{"formula": "La4PoTe3", "sg": "Pm-3m", "case": "neutral La vacancy (next to 6 Te), 32-atom cell, from the pure elements", "xc": "HSE06 hybrid DFT", "remark": "doubtful: it includes the strain energy of another functional's geometry", "E_form [eV]": 1.61}
{"formula": "TiInTlF6", "sg": "Cm", "case": "neutral F vacancy defect (VF) (site 1 of 4), 36-site supercell, all Δμ = 0 relative to the elemental phases", "xc": "SevenNet-0 (machine-learned potential)", "E_form [eV]": 4.09}
{"formula": "Zn2Cd3Mg3Se8", "sg": "P-4", "case": "neutral Cd vacancy defect (VCd) (site 2 of 2), 32-site supercell, all Δμ = 0 relative to the elemental phases", "xc": "r2SCAN+D4", "remark": "doubtful: it includes the strain energy of another functional's geometry", "E_form [eV]": 4.00}
{"formula": "Au3Cr", "sg": "I4/mmm", "case": "neutral N interstitial (N(i)), supercell size: 32 atoms, chemical potential limit: Au-rich", "xc": "HSE06 hybrid DFT", "remark": "doubtful: it includes the strain energy of another functional's geometry", "E_form [eV]": 3.02}
{"formula": "Al3CuNi2", "sg": "P2_1/m", "case": "neutral Cu vacancy defect (VCu), 24-site supercell, all Δμ = 0 relative to the elemental phases", "xc": "PET-OMat-S (machine-learned potential)", "E_form [eV]": 0.28}
{"formula": "AgCuSbS4", "sg": "Imma", "case": "neutral Ag vacancy, 28-atom cell, from the pure elements", "xc": "GGA-PBEsol", "E_form [eV]": 0.81}
{"formula": "Pt2LuSi2", "sg": "P4/nmm", "case": "neutral Pt vacancy defect (VPt) (5-fold site), 30-site supercell, all Δμ = 0 relative to the elemental phases", "xc": "HSE06 hybrid DFT", "remark": "doubtful: it includes the strain energy of another functional's geometry", "E_form [eV]": 3.39}
{"formula": "Co2TiSe3", "sg": "P2_1/m", "case": "neutral Li interstitial (Li(i)), 24-site supercell, all Δμ = 0 relative to the elemental phases", "xc": "r2SCAN+rVV10", "E_form [eV]": -1.68}
{"formula": "Au2IrSc", "sg": "P4/mmm", "case": "neutral Sc vacancy defect (VSc), 32-site supercell, all Δμ = 0 relative to the elemental phases", "xc": "MACE-MPA-0 (machine-learned potential)", "E_form [eV]": 3.55}
{"formula": "GaIn2As3", "sg": "P2_1", "case": "neutral interstitial As (As(i)), 24-site supercell, all Δμ = 0 relative to the elemental phases", "xc": "GGA-PBEsol", "remark": "doubtful", "E_form [eV]": 2.11}
{"formula": "InRh4Mg5", "sg": "P4/mmm", "case": "neutral In vacancy defect (VIn), 40-site supercell, all Δμ = 0 relative to the elemental phases", "xc": "PET-OMat-S (machine-learned potential)", "E_form [eV]": 0.85}
{"formula": "Sc6BiO12", "sg": "R-3", "case": "neutral Ar interstitial, 38-atom cell, from the pure elements", "xc": "HSE06 hybrid DFT", "remark": "doubtful: it includes the strain energy of another functional's geometry", "E_form [eV]": 2.19}
{"formula": "MgCd2HgS4", "sg": "Pm", "case": "neutral Hg vacancy, 32-atom cell, from the pure elements", "xc": "r2SCAN meta-GGA", "E_form [eV]": 3.46}
{"formula": "AlFe8Ti3", "sg": "P3m1", "case": "neutral Fe vacancy defect (VFe) (site 1 of 4), 36-site supercell, all Δμ = 0 relative to the elemental phases", "xc": "r2SCAN meta-GGA", "remark": "doubtful", "E_form [eV]": 2.07}
{"formula": "RhLiNa2H6", "sg": "Fm-3m", "case": "neutral Li vacancy defect (VLi), 40-site supercell, all Δμ = 0 relative to the elemental phases", "xc": "rSCAN", "remark": "doubtful: it includes the strain energy of another functional's geometry", "E_form [eV]": 3.48}
{"formula": "GeSiC", "sg": "P1", "case": "neutral Ge vacancy defect (VGe) (site 1 of 4), 48-site supercell, all Δμ = 0 relative to the elemental phases", "xc": "DFT-LDA", "remark": "doubtful: it includes the strain energy of another functional's geometry", "E_form [eV]": -0.17}